First-principles data

## Ir in Fm-3m, free-standing 0.68 nm thick (110) film, 5 atomic layers, with 9.5 H atoms/nm² adsorbed in an ordered layer on the top face, 300 K, current along [001]
PBEsol + non-self-consistent spin-orbit coupling on rescaled r2SCAN geometries results
remark: not checked against measurements; functionals differ widely on its moments
conductance per unit width in the ballistic limit: 8.35 G₀/nm
Sharvin conductance per unit cross section GSh/A: 0.955 ×10¹⁵ S/m²
ballistic conductance per unit area relative to bulk: 0.490
electrical conductivity normalized to the bulk value for the same constant relaxation time: 0.176
ballistic conductance ratio G/G_clean (same crystallographic direction): 0.887